First-principles data

Task: estimate the HSE06 + SOC result for GaAs0.25Sb0.75/AlAs0.5625Sb0.4375 on InP(001).
Answer: conduction band offset (AlAs<sub>0.5625</sub>Sb<sub>0.4375</sub> relative to GaAs<sub>0.25</sub>Sb<sub>0.75</sub>) 0.155 eV, valence band offset (GaAs<sub>0.25</sub>Sb<sub>0.75</sub> relative to AlAs<sub>0.5625</sub>Sb<sub>0.4375</sub>) 0.764 eV, calculated energy gap of GaAs<sub>0.25</sub>Sb<sub>0.75</sub> 0.634 eV and calculated energy gap of AlAs<sub>0.5625</sub>Sb<sub>0.4375</sub> 1.553 eV

Q: What does HSE06 + SOC give for the interface of In<sub>x</sub>Ga<sub>1−x</sub>As (x = 0.5) with In<sub>x</sub>Al<sub>1−x</sub>As (x = 0.875), strained to InP (110)?
A: The conduction band offset (In<sub>0.875</sub>Al<sub>0.125</sub>As relative to In<sub>0.5</sub>Ga<sub>0.5</sub>As) is 0.064 eV, the valence band offset (In<sub>0.5</sub>Ga<sub>0.5</sub>As relative to In<sub>0.875</sub>Al<sub>0.125</sub>As) is -0.082 eV, the calculated energy gap of In<sub>0.5</sub>Ga<sub>0.5</sub>As is 0.644 eV and the calculated energy gap of In<sub>0.875</sub>Al<sub>0.125</sub>As is 0.625 eV.

Q: What does a dielectric-dependent hybrid + SOC give for the interface of β-AlGaO<sub>3</sub> with β-Al<sub>0.25</sub>In<sub>0.25</sub>Ga<sub>1.5</sub>O<sub>3</sub>, strained to β-Ga<sub>2</sub>O<sub>3</sub> (−201)?
A: The conduction band offset (β-Al<sub>0.25</sub>In<sub>0.25</sub>Ga<sub>1.5</sub>O<sub>3</sub> relative to β-AlGaO<sub>3</sub>) is -0.700 eV, the calculated energy gap of β-AlGaO<sub>3</sub> is 6.054 eV and the calculated energy gap of β-Al<sub>0.25</sub>In<sub>0.25</sub>Ga<sub>1.5</sub>O<sub>3</sub> is 5.051 eV.

Task: estimate the a dielectric-dependent hybrid + SOC result for the interface of SrSnO<sub>3</sub> with BaZr<sub>x</sub>Ge<sub>1−x</sub>O<sub>3</sub> (x = 0.75), strained to La<sub>0.5</sub>Bi<sub>0.5</sub>Ga<sub>0.5</sub>Lu<sub>0.5</sub>O<sub>3</sub> (001) (remark: this method failed a lab check: barrier for electrons).
Answer: conduction band offset (BaZr<sub>0.75</sub>Ge<sub>0.25</sub>O<sub>3</sub> relative to SrSnO<sub>3</sub>) 1.456 eV

Task: estimate the HSE06 + SOC result for the interface of Si<sub>1−x</sub>Ge<sub>x</sub> (x = 0.71875) with Si<sub>1−x</sub>Ge<sub>x</sub> (x = 0.5625), strained to Si<sub>0.875</sub>Sn<sub>0.125</sub> (001).
Answer: conduction band offset (Si<sub>0.4375</sub>Ge<sub>0.5625</sub> relative to Si<sub>0.28125</sub>Ge<sub>0.71875</sub>) -0.146 eV, valence band offset (Si<sub>0.28125</sub>Ge<sub>0.71875</sub> relative to Si<sub>0.4375</sub>Ge<sub>0.5625</sub>) 0.142 eV, calculated energy gap of Si<sub>0.28125</sub>Ge<sub>0.71875</sub> 0.930 eV and calculated energy gap of Si<sub>0.4375</sub>Ge<sub>0.5625</sub> 0.926 eV

Task: estimate the HSE06 + SOC result for In0.875Ga0.125As0.875P0.125/InP on InP(001).
Answer: conduction band offset (InP relative to In<sub>0.875</sub>Ga<sub>0.125</sub>As<sub>0.875</sub>P<sub>0.125</sub>) 0.403 eV, valence band offset (In<sub>0.875</sub>Ga<sub>0.125</sub>As<sub>0.875</sub>P<sub>0.125</sub> relative to InP) 0.496 eV, calculated energy gap of In<sub>0.875</sub>Ga<sub>0.125</sub>As<sub>0.875</sub>P<sub>0.125</sub> 0.485 eV and calculated energy gap of InP 1.384 eV

Q: What does a dielectric-dependent hybrid + SOC give for Ba0.5Pb0.5HfO3/SrHfO3 on BaSnO3(001) (remark: this method failed a lab check: barrier for electrons)?
A: The conduction band offset (SrHfO<sub>3</sub> relative to Ba<sub>0.5</sub>Pb<sub>0.5</sub>HfO<sub>3</sub>) is 1.111 eV.

Q: What does HSE06 + SOC give for the interface of In<sub>0.5</sub>Al<sub>0.5</sub>As<sub>0.4375</sub>Sb<sub>0.5625</sub> with GaSb, strained to GaSb (001)?
A: The conduction band offset (GaSb relative to In<sub>0.5</sub>Al<sub>0.5</sub>As<sub>0.4375</sub>Sb<sub>0.5625</sub>) is 0.018 eV, the valence band offset (In<sub>0.5</sub>Al<sub>0.5</sub>As<sub>0.4375</sub>Sb<sub>0.5625</sub> relative to GaSb) is -0.431 eV, the calculated energy gap of In<sub>0.5</sub>Al<sub>0.5</sub>As<sub>0.4375</sub>Sb<sub>0.5625</sub> is 1.003 eV and the calculated energy gap of GaSb is 0.589 eV.

Task: estimate the a dielectric-dependent hybrid + SOC result for the interface of β-Al<sub>1.5</sub>In<sub>0.25</sub>Ga<sub>0.25</sub>O<sub>3</sub> with β-(Al<sub>x</sub>Ga<sub>1−x</sub>)<sub>2</sub>O<sub>3</sub> (x = 0.625), strained to β-Al<sub>1.25</sub>Ga<sub>0.75</sub>O<sub>3</sub> (−201).
Answer: conduction band offset (β-Al<sub>1.25</sub>Ga<sub>0.75</sub>O<sub>3</sub> relative to β-Al<sub>1.5</sub>In<sub>0.25</sub>Ga<sub>0.25</sub>O<sub>3</sub>) 0.102 eV, calculated energy gap of β-Al<sub>1.5</sub>In<sub>0.25</sub>Ga<sub>0.25</sub>O<sub>3</sub> 6.403 eV and calculated energy gap of β-Al<sub>1.25</sub>Ga<sub>0.75</sub>O<sub>3</sub> 6.704 eV

Q: What does HSE06 + SOC give for the interface of Al<sub>x</sub>Ga<sub>1−x</sub>P (x = 0.375) with AlAs<sub>1−x</sub>P<sub>x</sub> (x = 0.875), strained to GaAs<sub>0.375</sub>P<sub>0.625</sub> (001)?
A: The conduction band offset (AlAs<sub>0.125</sub>P<sub>0.875</sub> relative to Al<sub>0.375</sub>Ga<sub>0.625</sub>P) is -0.296 eV, the valence band offset (Al<sub>0.375</sub>Ga<sub>0.625</sub>P relative to AlAs<sub>0.125</sub>P<sub>0.875</sub>) is 0.330 eV, the calculated energy gap of Al<sub>0.375</sub>Ga<sub>0.625</sub>P is 2.089 eV and the calculated energy gap of AlAs<sub>0.125</sub>P<sub>0.875</sub> is 2.123 eV.

Task: estimate the HSE06 + SOC result for the interface of In<sub>0.625</sub>Al<sub>0.375</sub>As<sub>0.5625</sub>Sb<sub>0.4375</sub> with InAs, strained to GaSb (001).
Answer: conduction band offset (InAs relative to In<sub>0.625</sub>Al<sub>0.375</sub>As<sub>0.5625</sub>Sb<sub>0.4375</sub>) -0.676 eV, valence band offset (In<sub>0.625</sub>Al<sub>0.375</sub>As<sub>0.5625</sub>Sb<sub>0.4375</sub> relative to InAs) 0.174 eV, calculated energy gap of In<sub>0.625</sub>Al<sub>0.375</sub>As<sub>0.5625</sub>Sb<sub>0.4375</sub> 0.764 eV and calculated energy gap of InAs 0.263 eV

Q: What does HSE06 + SOC give for the interface of GaAs<sub>1−x</sub>P<sub>x</sub> (x = 0.125) with In<sub>x</sub>Ga<sub>1−x</sub>As (x = 0.125), strained to GaAs (001)?
A: The conduction band offset (In<sub>0.125</sub>Ga<sub>0.875</sub>As relative to GaAs<sub>0.875</sub>P<sub>0.125</sub>) is -0.215 eV, the valence band offset (GaAs<sub>0.875</sub>P<sub>0.125</sub> relative to In<sub>0.125</sub>Ga<sub>0.875</sub>As) is -0.097 eV, the calculated energy gap of GaAs<sub>0.875</sub>P<sub>0.125</sub> is 1.401 eV and the calculated energy gap of In<sub>0.125</sub>Ga<sub>0.875</sub>As is 1.089 eV.

Task: estimate the HSE06 + SOC result for In0.5625Al0.4375Sb/In0.4375Al0.5625Sb on In0.5625Al0.4375Sb(001).
Answer: conduction band offset (In<sub>0.4375</sub>Al<sub>0.5625</sub>Sb relative to In<sub>0.5625</sub>Al<sub>0.4375</sub>Sb) 0.125 eV, valence band offset (In<sub>0.5625</sub>Al<sub>0.4375</sub>Sb relative to In<sub>0.4375</sub>Al<sub>0.5625</sub>Sb) 0.031 eV, calculated energy gap of In<sub>0.5625</sub>Al<sub>0.4375</sub>Sb 0.883 eV and calculated energy gap of In<sub>0.4375</sub>Al<sub>0.5625</sub>Sb 1.040 eV

Task: estimate the HSE06 + SOC result for the interface of CdTe with Cd<sub>x</sub>Mg<sub>1−x</sub>Te (x = 0.5625), strained to CdTe (001).
Answer: conduction band offset (Cd<sub>0.5625</sub>Mg<sub>0.4375</sub>Te relative to CdTe) 0.397 eV, valence band offset (CdTe relative to Cd<sub>0.5625</sub>Mg<sub>0.4375</sub>Te) 0.277 eV, calculated energy gap of CdTe 1.266 eV and calculated energy gap of Cd<sub>0.5625</sub>Mg<sub>0.4375</sub>Te 1.941 eV

Q: What does HSE06 + SOC give for the interface of Si<sub>1−x</sub>Ge<sub>x</sub> (x = 0.28125) with Ge, strained to Si<sub>0.5</sub>Ge<sub>0.5</sub> (110)?
A: The conduction band offset (Ge relative to Si<sub>0.71875</sub>Ge<sub>0.28125</sub>) is 0.225 eV, the valence band offset (Si<sub>0.71875</sub>Ge<sub>0.28125</sub> relative to Ge) is -0.670 eV, the calculated energy gap of Si<sub>0.71875</sub>Ge<sub>0.28125</sub> is 0.993 eV and the calculated energy gap of Ge is 0.548 eV.

Q: What does HSE06 + SOC give for the interface of InAs<sub>1−x</sub>Sb<sub>x</sub> (x = 0.875) with InSb, strained to InSb (110) (remark: a layer has next to no gap)?
A: The conduction band offset (InSb relative to InAs<sub>0.125</sub>Sb<sub>0.875</sub>) is 0.228 eV, the valence band offset (InAs<sub>0.125</sub>Sb<sub>0.875</sub> relative to InSb) is -0.023 eV, the calculated energy gap of InAs<sub>0.125</sub>Sb<sub>0.875</sub> is -0.127 eV and the calculated energy gap of InSb is 0.077 eV.

Q: What does HSE06 + SOC give for the interface of In<sub>x</sub>Ga<sub>1−x</sub>As (x = 0.8125) with GaAs<sub>1−x</sub>Sb<sub>x</sub> (x = 0.25), strained to InP (001)?
A: The conduction band offset (GaAs<sub>0.75</sub>Sb<sub>0.25</sub> relative to In<sub>0.8125</sub>Ga<sub>0.1875</sub>As) is 0.385 eV, the valence band offset (In<sub>0.8125</sub>Ga<sub>0.1875</sub>As relative to GaAs<sub>0.75</sub>Sb<sub>0.25</sub>) is -0.206 eV, the calculated energy gap of In<sub>0.8125</sub>Ga<sub>0.1875</sub>As is 0.421 eV and the calculated energy gap of GaAs<sub>0.75</sub>Sb<sub>0.25</sub> is 0.600 eV.

Task: estimate the a dielectric-dependent hybrid + SOC result for the interface of PbHf<sub>x</sub>Ti<sub>1−x</sub>O<sub>3</sub> (x = 0.5) with CaZr<sub>x</sub>Hf<sub>1−x</sub>O<sub>3</sub> (x = 0.75), strained to PbHf<sub>0.5</sub>Ti<sub>0.5</sub>O<sub>3</sub> (001) (remark: this method failed a lab check: barrier for electrons).
Answer: conduction band offset (CaZr<sub>0.75</sub>Hf<sub>0.25</sub>O<sub>3</sub> relative to PbHf<sub>0.5</sub>Ti<sub>0.5</sub>O<sub>3</sub>) 1.654 eV

Q: What does HSE06 + SOC give for the interface of GaAs with In<sub>x</sub>Ga<sub>1−x</sub>As (x = 0.125), strained to GaAs (110)?
A: The conduction band offset (In<sub>0.125</sub>Ga<sub>0.875</sub>As relative to GaAs) is -0.121 eV, the valence band offset (GaAs relative to In<sub>0.125</sub>Ga<sub>0.875</sub>As) is -0.076 eV, the calculated energy gap of GaAs is 1.304 eV and the calculated energy gap of In<sub>0.125</sub>Ga<sub>0.875</sub>As is 1.108 eV.

Task: estimate the a dielectric-dependent hybrid + SOC result for β-AlIn0.25Ga0.75O3/β-Al1.25Ga0.75O3 on β-Ga2O3(010).
Answer: conduction band offset (β-Al<sub>1.25</sub>Ga<sub>0.75</sub>O<sub>3</sub> relative to β-AlIn<sub>0.25</sub>Ga<sub>0.75</sub>O<sub>3</sub>) 0.655 eV, calculated energy gap of β-AlIn<sub>0.25</sub>Ga<sub>0.75</sub>O<sub>3</sub> 5.733 eV and calculated energy gap of β-Al<sub>1.25</sub>Ga<sub>0.75</sub>O<sub>3</sub> 6.367 eV

Q: What does HSE06 + SOC give for the interface of Hg<sub>x</sub>Cd<sub>1−x</sub>S (x = 0.0625) with AlAs<sub>1−x</sub>Sb<sub>x</sub> (x = 0.625), strained to InP (110) (remark: this method failed a lab check: barrier for electrons)?
A: The conduction band offset (AlAs<sub>0.375</sub>Sb<sub>0.625</sub> relative to Hg<sub>0.0625</sub>Cd<sub>0.9375</sub>S) is 0.957 eV.

Task: estimate the HSE06 + SOC result for AlAs0.125Sb0.875/GaSb on InAs(110).
Answer: conduction band offset (GaSb relative to AlAs<sub>0.125</sub>Sb<sub>0.875</sub>) -0.337 eV, valence band offset (AlAs<sub>0.125</sub>Sb<sub>0.875</sub> relative to GaSb) -0.531 eV, calculated energy gap of AlAs<sub>0.125</sub>Sb<sub>0.875</sub> 1.487 eV and calculated energy gap of GaSb 0.619 eV

Task: estimate the a dielectric-dependent hybrid + SOC result for the interface of SrZrO<sub>3</sub> with LaIn<sub>x</sub>Lu<sub>1−x</sub>O<sub>3</sub> (x = 0.75), strained to Ba<sub>0.5</sub>Pb<sub>0.5</sub>SnO<sub>3</sub> (001) (remark: this method failed a lab check: barrier for electrons).
Answer: conduction band offset (LaIn<sub>0.75</sub>Lu<sub>0.25</sub>O<sub>3</sub> relative to SrZrO<sub>3</sub>) 0.048 eV

Task: estimate the HSE06 + SOC result for the interface of In<sub>0.9375</sub>Al<sub>0.0625</sub>As<sub>0.125</sub>P<sub>0.875</sub> with In<sub>0.625</sub>Al<sub>0.375</sub>As<sub>0.875</sub>P<sub>0.125</sub>, strained to InP (001).
Answer: conduction band offset (In<sub>0.625</sub>Al<sub>0.375</sub>As<sub>0.875</sub>P<sub>0.125</sub> relative to In<sub>0.9375</sub>Al<sub>0.0625</sub>As<sub>0.125</sub>P<sub>0.875</sub>) 0.069 eV, valence band offset (In<sub>0.9375</sub>Al<sub>0.0625</sub>As<sub>0.125</sub>P<sub>0.875</sub> relative to In<sub>0.625</sub>Al<sub>0.375</sub>As<sub>0.875</sub>P<sub>0.125</sub>) -0.171 eV, calculated energy gap of In<sub>0.9375</sub>Al<sub>0.0625</sub>As<sub>0.125</sub>P<sub>0.875</sub> 1.362 eV and calculated energy gap of In<sub>0.625</sub>Al<sub>0.375</sub>As<sub>0.875</sub>P<sub>0.125</sub> 1.259 eV

Task: estimate the HSE06 + SOC result for the interface of AlAs with In<sub>0.25</sub>Al<sub>0.75</sub>As<sub>0.3125</sub>P<sub>0.6875</sub>, strained to GaAs (110).
Answer: conduction band offset (In<sub>0.25</sub>Al<sub>0.75</sub>As<sub>0.3125</sub>P<sub>0.6875</sub> relative to AlAs) -0.034 eV, valence band offset (AlAs relative to In<sub>0.25</sub>Al<sub>0.75</sub>As<sub>0.3125</sub>P<sub>0.6875</sub>) 0.136 eV, calculated energy gap of AlAs 1.969 eV and calculated energy gap of In<sub>0.25</sub>Al<sub>0.75</sub>As<sub>0.3125</sub>P<sub>0.6875</sub> 2.070 eV

Q: What does HSE06 + SOC give for GaAs0.625Sb0.375/In0.25Al0.75P0.9375Sb0.0625 on GaAs(001)?
A: The conduction band offset (In<sub>0.25</sub>Al<sub>0.75</sub>P<sub>0.9375</sub>Sb<sub>0.0625</sub> relative to GaAs<sub>0.625</sub>Sb<sub>0.375</sub>) is -0.167 eV, the valence band offset (GaAs<sub>0.625</sub>Sb<sub>0.375</sub> relative to In<sub>0.25</sub>Al<sub>0.75</sub>P<sub>0.9375</sub>Sb<sub>0.0625</sub>) is 1.163 eV, the calculated energy gap of GaAs<sub>0.625</sub>Sb<sub>0.375</sub> is 0.859 eV and the calculated energy gap of In<sub>0.25</sub>Al<sub>0.75</sub>P<sub>0.9375</sub>Sb<sub>0.0625</sub> is 1.855 eV.

Q: What does HSE06 + SOC give for the interface of In<sub>0.125</sub>Al<sub>0.3125</sub>Ga<sub>0.5625</sub>Sb with Al<sub>x</sub>Ga<sub>1−x</sub>Sb (x = 0.375), strained to GaSb (110)?
A: The conduction band offset (Al<sub>0.375</sub>Ga<sub>0.625</sub>Sb relative to In<sub>0.125</sub>Al<sub>0.3125</sub>Ga<sub>0.5625</sub>Sb) is 0.054 eV, the valence band offset (In<sub>0.125</sub>Al<sub>0.3125</sub>Ga<sub>0.5625</sub>Sb relative to Al<sub>0.375</sub>Ga<sub>0.625</sub>Sb) is 0.092 eV, the calculated energy gap of In<sub>0.125</sub>Al<sub>0.3125</sub>Ga<sub>0.5625</sub>Sb is 0.901 eV and the calculated energy gap of Al<sub>0.375</sub>Ga<sub>0.625</sub>Sb is 1.047 eV.

In the lab, the interface of InP with InAs shows a conduction band offset of 0.5 eV (InP's edge is the higher).
Q: What does HSE06 + SOC give for InAs/InP on InP(110)?
A: The conduction band offset (InP relative to InAs) is 0.396 eV, the valence band offset (InAs relative to InP) is 0.613 eV, the calculated energy gap of InAs is 0.375 eV and the calculated energy gap of InP is 1.384 eV.

Task: estimate the HSE06 + SOC result for GaAs/In0.25Al0.75As0.4375P0.5625 on GaAs(001).
Answer: conduction band offset (In<sub>0.25</sub>Al<sub>0.75</sub>As<sub>0.4375</sub>P<sub>0.5625</sub> relative to GaAs) 0.067 eV, valence band offset (GaAs relative to In<sub>0.25</sub>Al<sub>0.75</sub>As<sub>0.4375</sub>P<sub>0.5625</sub>) 0.646 eV, calculated energy gap of GaAs 1.304 eV and calculated energy gap of In<sub>0.25</sub>Al<sub>0.75</sub>As<sub>0.4375</sub>P<sub>0.5625</sub> 2.017 eV

Q: What does HSE06 + SOC give for the interface of In<sub>x</sub>Al<sub>1−x</sub>As (x = 0.75) with In<sub>0.6875</sub>Al<sub>0.125</sub>Ga<sub>0.1875</sub>As, strained to GaAs<sub>0.375</sub>Sb<sub>0.625</sub> (001)?
A: The conduction band offset (In<sub>0.6875</sub>Al<sub>0.125</sub>Ga<sub>0.1875</sub>As relative to In<sub>0.75</sub>Al<sub>0.25</sub>As) is -0.130 eV, the valence band offset (In<sub>0.75</sub>Al<sub>0.25</sub>As relative to In<sub>0.6875</sub>Al<sub>0.125</sub>Ga<sub>0.1875</sub>As) is -0.043 eV, the calculated energy gap of In<sub>0.75</sub>Al<sub>0.25</sub>As is 0.864 eV and the calculated energy gap of In<sub>0.6875</sub>Al<sub>0.125</sub>Ga<sub>0.1875</sub>As is 0.691 eV.

Q: What does HSE06 + SOC give for the interface of AlAs with Al<sub>x</sub>Ga<sub>1−x</sub>As (x = 0.375), strained to GaAs (001)?
A: The conduction band offset (Al<sub>0.375</sub>Ga<sub>0.625</sub>As relative to AlAs) is 0.210 eV, the valence band offset (AlAs relative to Al<sub>0.375</sub>Ga<sub>0.625</sub>As) is -0.369 eV, the calculated energy gap of AlAs is 1.971 eV and the calculated energy gap of Al<sub>0.375</sub>Ga<sub>0.625</sub>As is 1.812 eV.

Q: What does HSE06 + SOC give for the interface of Si<sub>1−x</sub>Ge<sub>x</sub> (x = 0.0625) with Si<sub>1−x</sub>Ge<sub>x</sub> (x = 0.40625), strained to Si (001)?
A: The conduction band offset (Si<sub>0.59375</sub>Ge<sub>0.40625</sub> relative to Si<sub>0.9375</sub>Ge<sub>0.0625</sub>) is 0.121 eV, the valence band offset (Si<sub>0.9375</sub>Ge<sub>0.0625</sub> relative to Si<sub>0.59375</sub>Ge<sub>0.40625</sub>) is -0.363 eV, the calculated energy gap of Si<sub>0.9375</sub>Ge<sub>0.0625</sub> is 1.073 eV and the calculated energy gap of Si<sub>0.59375</sub>Ge<sub>0.40625</sub> is 0.831 eV.